r²SCAN+DMFT at 600 K with a fixed double counting predicts that B2 ZnMn has a proportion of states on the magnetic ions at the poorer edge of the DMFT band gap, defined as 0 if the gap is absent or set by a broad band of 0.00 % and a mean long-time local moment on manganese in dynamical mean-field theory of 3.03 Bohr magnetons.